First-principles data

| compound | space group | system | functional | remark | result |
|---|---|---|---|---|---|
| amorphous In-Ga-Zn oxide (In:Ga:Zn = 1:3:6) | - | O atom (neighbours Zn at 1.92 Å (which has 4 O), Zn at 1.98 Å (4 O), In at 2.03 Å (5 O)), defect-free, quenched sample 4, rearranged to a lower form, 1 eV broadening, energy scale calibrated to ZnO's measured peak | r²SCAN with half a core hole | such values missed their lab check; a learned potential made the glass | O K-edge absorption onset at a cross section of 0.25 Mb 531.25 eV; intensity-weighted mean energy of the O K-edge absorption (528–548 eV) 538.67 eV; energy of the 1st of 5 peaks in the oxygen K-edge X-ray absorption spectrum 534.0 eV; O K-edge absorption peak energy (2nd of 5 peaks) 536.5 eV; O K-edge absorption peak energy (3rd of 5 peaks) 538.0 eV; position of the 4th of 5 absorption peaks at the O K edge 542.2 eV |
| Si(100)-(2×1), with one H on each dimer atom | - | C atom (in C5H13O2Si; bonded to 3 H and C) of the adsorbed product of the step Si-H* + Si(nPr)(OMe)3 → Si-Si(nPr)(OMe)2* + MeOH, coverage 0.85 per nm² | r²SCAN on r²SCAN+rVV10 geometries | the product may have lower forms | C Bader charge (ground state) -0.01 e; q_Bader(C) with the core hole (hole charge included) -1.12 e; number of electrons gained by the adsorbate on core-hole formation from Bader analysis, which overestimates the charge transfer 0.28 |
| amorphous 1:2:1 indium-gallium-zinc oxide | - | O atom (bonded to 2 In, 1 Ga and 1 Zn; 3.28 Å from the defect) at an O vacancy (charge 0; the missing O was bonded to 1 In and 2 Ga; nearest metals Ga at 1.4 Å, In at 1.7 Å, Ga at 2.9 Å, Zn at 3.3 Å and Ga at 3.4 Å) | HSE06 on r²SCAN geometries | such values missed their lab check; a learned potential made the glass | C_Q (e²qQ/h) of ¹⁷O -2.21 MHz |
| RuAl(001)/BaTiO₃(001)/RuAl(001) capacitor (P4mm film, Ru-terminated electrodes) under short-circuit boundary conditions | - | 16 cation planes thick, ending in TiO2 below and BaO above, CsCl-type RuAl strained to fit the film, abrupt single-domain model, polarized toward the top interface | TASK on r²SCAN+rVV10 geometries | not checked against measurements; the electrode is strained by up to 5.9%; carriers spilled into the film in r2SCAN+rVV10, so barriers and fields reflect a pinned band edge, not the interface | out-of-plane electric field in the film (negative when opposite to the polarization) -2.9 MV/cm |
| amorphous InGaZnO₄ generated with a cooling rate of 270 K/ps | - | O atom (bonded to 2 In and 2 Ga; to 1 In and 2 Ga without the defect; 2.90 Å from the defect) at interstitial H (charge -1; as H on metal; nearest metals Ga at 1.6 Å, Zn at 2.3 Å, Zn at 2.5 Å, In at 3.1 Å and Ga at 3.1 Å) | HSE06 on r²SCAN geometries | such values missed their lab check; a learned potential made the glass; usually not the lowest form at this charge | C_Q (e²qQ/h) of ¹⁷O 4.16 MHz |
| gaseous SiCl2I2 | - | name: dichlorodiiodosilane | ωB97X-D3(BJ) | - | zero point energy (ZPE) 0.161 eV; lowest vibrational frequency in the harmonic approximation 80 cm⁻¹; largest harmonic wavenumber 615 cm⁻¹ |
| isolated neutral Al–Ar diatomic system | - | lowest-lying state found, unrestricted orbitals | scalar-relativistic r²SCAN | - | excess of α over β electrons at an interatomic distance of 0.9 Å 1; excess of α over β electrons at an interatomic distance of 1 Å 1; excess of α over β electrons at an interatomic distance of 1.1 Å 1; excess of α over β electrons at an interatomic distance of 1.2 Å 1; excess of α over β electrons at an interatomic distance of 1.3 Å 1; excess of α over β electrons at an interatomic distance of 1.4 Å 1 |
| monoclinic HfO2 | P21/c | interstitial O, charge +2, atom: O with 2 O at 1.47 to 1.51 Å and 2 Hf at 2.27 to 2.60 Å, part of the defect | DFT-r2SCAN | - | net Bader charge on O in the ground state -0.15 e |